DFT results

- reaction CN* → C* + N* on Al/Cu-terminated η2-CuAl(001) (axes b < c < a): optB88-vdW//rev-vdW-DF2 (remark: not checked against measurements) energy change of the surface reaction, each species adsorbed on its own 0.85 eV